DFT results

According to DFT (PBEsol), Hg4SeS3 [Pmm2] has a crystal density of 7.697 g/cm³, an average nearest-neighbor distance of 2.563 Å, an a of 4.206 Å, a unit cell dimension b of 8.423 Å, a unit cell dimension c of 5.954 Å and a mean separation ⟨d⟩ between sulfur and its 4 closest neighbors of 2.555 Å. At the MACE-MPA-0 (machine-learned potential) level, a (010)-oriented surface of mohite (dicopper tin trisulfide) (slab thickness = 5.7 Å) shows a surface energy γ of 0.40 J/m². According to r2SCAN meta-GGA, Ba substituting for La in LaIrSi3 [I4mm] (1 in 5) has an energy of substitution of 1.64 eV. According to PW91, neutral antisite sulfur on the selenium sublattice (S_Se) in a sheet of GeSSe (36-atom simulation cell) (remark: doubtful) has an electron affinity (EA) of 6.00 eV.